First-principles data

1. Sr2HgAsSb (space group Cmc21), (100) surface, 9.2 Å film: PBEsol electron affinity 2.98 eV
2. (110)-oriented zirconium surface (space group Fm-3m), film thickness 4.7 Å: PBEsol surface energy 1.82 J/m² [experiment: Zr (α (hcp), P63/mmc): mean surface energy 1.9 J/m²]
3. Cr4Ga (space group I4/m): r2SCAN calculated band gap 0.00 eV
4. CaTe3O8 (space group C2/c), Se substituting for O (site 2 of 4), 1 in 16: MACE-MPA-0 (machine-learned potential) substitution energy 3.38 eV
5. Cl<sub>6</sub>Na<sub>2</sub>Pu (space group C2/m): PBEsol density 3.313 g/cm³, mean distance to the nearest neighbour 2.605 Å, lattice constant a 12.03 Å, lattice constant b 7.237 Å, lattice constant c 6.716 Å, β of the conventional cell 120.5 °
6. (10-11)-oriented hexagonal yttrium sesquioxide surface (space group P-3m1), film thickness 5.5 Å: HISS calculated band gap 2.81 eV [experiment: bulk Y2O3 (Ia-3): band gap 5.6 eV (approximate value)]
7. (110)-oriented MoSi<sub>2</sub>W surface (space group P4mm), film thickness 6.7 Å: PBEsol work function 4.57 eV
8. Hg5ZnSeTe5 (space group P1): HSE06 calculated gap between filled and empty levels 0.045 eV